Task: estimate the DFT (r2SCAN) result for Hf2B3C (Imm2) (remark: doubtful: the cell and its end members may not have kept one structure).
Answer: mixing energy relative to HfB2 and HfC2 in the P6/mmm structure 98.81 meV atom⁻¹